CoSi$_2$ [Fm$\bar{3}$m, No. 225], O substituting for Co in an off-center position by PBEsol (remark: not checked against measurements) -> defect formation energy relative to the lowest-energy O site at the Co-rich limit where a native defect becomes spontaneous 0.20 eV
monoclinic ZrO2 [P21/c], Sc on Zr's site next to Sc on Zr's site, charge -1, spin 1/2, about C1 symmetry, nucleus: O with 2 Sc at 2.15 to 2.19 Å and 1 Zr at 2.24 Å, with the most spin by HSE06 (remark: this charge is never the stable one) -> site-projected net spin of p character (PAW sphere) 0.688 electrons
amorphous HfO2 with 6.7 OH per nm², surface Hf atom (bonded to 6 O, and to N of the adsorbate; 3.2 Å below the adsorbate-free surface's top heavy atom) beside intact adsorbed SiH3(NEt2), coverage 0.84 per nm² by PBEsol ΔSCF on r2SCAN+rVV10 geometries (remark: its lab check passed, but had no case like this; one small patch, and a learned potential made the glass; less sure for a transition metal in a compound) -> Hf 4f7/2 core-level shift with respect to the substrate line 0.28 eV
Ge (Fd-3m) with Mg on 1.56% of the Ge sites (6.8×10²⁰ cm⁻³), periodic array of neutral dopants, at the undoped r2SCAN lattice, no spin-orbit coupling, conduction band edge taken at L by TASK on r2SCAN geometries (remark: the same calculation in HSE06 missed its lab check) -> shift of the absorption edge to higher energy in the dopant-free host with the same number of holes in jellium 0.967 eV, conductivity effective mass of the undoped host with an equal hole concentration in jellium 0.299 m_e, bare plasma frequency ω$_p$ of the pristine host at equal hole density in a uniform neutralising background 2.51 eV
the second intermediate in the aqueous cleavage of the Si-Ge bond of Si(OH)3-Ge(SiH3)3 (a cluster model of SiGe) by F⁻, 3 further explicit waters, etchant at 1 mol/L, associative path; at this point: with the bond broken and a new group on the center by B3LYP-D4/C-PCM -> Si–Ge distance to the leaving group 4.261 Å, silicon–fluorine distance in the new bond 1.612 Å, angle subtended at the central atom by the added group and the leaving group 119 deg
the reaction Ni(iPr-dad)2* → Ni(CH3CH(CH3)NCHCHNC(CH3)CH3)(iPr-dad)* + H* on Ni(111), iPr-dad: 1,4-diisopropyl-1,4-diazabutadiene by rev-vdW-DF2 (remark: the barrier may be far too high, as the path may not begin at the reactant's lowest pose) -> transition-state C–H bond length for the bond being broken 1.44 Å, magnitude of the imaginary frequency at the transition state in the rigid-slab approximation 769 cm^-1, net Bader charge of the adsorbate at the transition state -0.74 e, change in forward activation energy on including zero-point energy -0.21 eV
interface between SiO$_2$ and Si(001), Si dangling bond (backed by three Si, a model of the Pb1 centre) near the interface, 0.6 Å into the Si from interface 2, total charge 0, reaction: Si-H + H2S → Si-SH + H2 by r2SCAN+rVV10 + transition-state theory with a kT/h prefactor (remark: one path at one site in one model; not checked against measurements) -> base-10 logarithm of the reverse rate constant (s⁻¹) including zero-point energy at 125 °C -10.1, base-10 logarithm of the reverse rate constant (s⁻¹) including zero-point energy at 400 °C -0.5
Ta(110) surface carrying 13.0 adsorbed chlorine atoms per nm², with no termination before adsorption, 0.92 nm² cell by RPBE//r2SCAN+rVV10 (remark: r2SCAN+rVV10 missed its lab check on level shifts) -> WF 3.67 eV, shift in work function (ΔΦ) caused by the surface modification -0.96 eV